DFT results

According to PET-MAD-S 1.6 (machine-learned potential), the hafnium zirconium niobium nitride Hf2ZrNb2N5 (I4mm, #107) (+0.8% (100) biaxial strain) has a volume of 11.5 Å³ per atom.